{"compound": "MnScP", "space_group": "Cmcm", "method": "DFT-r2SCAN", "mass per unit volume [g/cm^3]": 4.42, "E_compound − E_competing phases [meV/atom]": 50, "E_coh [eV/atom]": 4.63, "total density of states (TDOS) at EF [per eV per atom]": 0.48}
{"compound": "Rh3Pt3Sn2Bi4", "space_group": "P-3m1", "method": "r2SCAN+rVV10", "mass per unit volume [g/cm^3]": 13.02, "E_compound − E_competing phases [meV/atom]": 33, "E_coh [eV/atom]": 4.73, "total density of states (TDOS) at EF [per eV per atom]": 0.48}
{"compound": "Ga2S3 (gallium(III) sulfide)", "space_group": "Imm2", "method": "DFT-r2SCAN", "ε∞ (r2SCAN)": 5.48, "measured": "Ga2S3 (γ, F-43m): electronic permittivity 5.8 (298 K, infrared reflectivity)"}
{"compound": "DyBO3", "space_group": "C2/c", "method": "DFT-r2SCAN", "compression modulus [GPa]": 183}
{"compound": "Ga11Os25Hf19", "space_group": "I4", "system": "dilute Cu impurity", "method": "DFT-r2SCAN", "enthalpy of solution of Cu [eV]": 1.25, "E_sol(Cu) at the solubility limit [eV]": 1.25, "lattice volume change per dissolved copper atom [Å3]": 0.6, "excess of the dissolution enthalpy at saturation over its element-referenced value [eV]": 0.00}
{"compound": "TlAsS3", "space_group": "Immm", "method": "r2SCAN+rVV10", "mass per unit volume [g/cm^3]": 4.92, "E_coh [eV/atom]": 3.12}
{"compound": "OsSbS", "space_group": "Fdd2", "system": "non-spin-polarized", "method": "r2SCAN+rVV10", "formation energy [eV/atom]": -0.3}
{"compound": "TaInZn2N4", "space_group": "I-42m", "method": "r2SCAN+rVV10", "mass per unit volume [g/cm^3]": 7.65, "E_compound − E_competing phases [meV/atom]": 3, "E_coh [eV/atom]": 4.77}
{"compound": "BeNi3Si2", "space_group": "P2_12_12_1", "method": "DFT-r2SCAN", "compression modulus [GPa]": 209}
{"compound": "Cd5MgCs4Te2S6", "space_group": "P2_1", "system": "start: r²SCAN", "method": "G₀W₀@r2SCAN", "lowest direct r2SCAN+G0W0 bandgap [eV]": 3.57, "r2SCAN-based G0W0 direct–fundamental gap difference [eV]": 0.00}
{"compound": "Ta2W6CoAl", "space_group": "Cmmm", "method": "DFT-r2SCAN", "mean atomic volume [Å³ per atom]": 16}
{"compound": "Ba8NiPt7Si8", "space_group": "R3", "method": "DFT-r2SCAN", "shear modulus G [GPa]": 32, "modulus of elasticity [GPa]": 84}
{"compound": "Pt2ZrAl", "space_group": "P63/mmc", "system": "(10-13) surface", "method": "DFT-PBEsol", "vacuum work function [eV]": 4.3}
{"compound": "Au2AgCu", "space_group": "P4/mmm", "method": "DFT-r2SCAN", "shear modulus G [GPa]": 28, "modulus of elasticity [GPa]": 79}
{"compound": "MoInO4", "space_group": "P-3m1", "method": "DFT-r2SCAN", "mass per unit volume [g/cm^3]": 4.19, "E_compound − E_competing phases [meV/atom]": 101, "E_coh [eV/atom]": 5.12}
{"compound": "In2Pt3(10-12) surface", "space_group": "P6_3/mmc", "method": "DFT-r2SCAN", "surface energy per unit area [J m⁻²]": 1.3}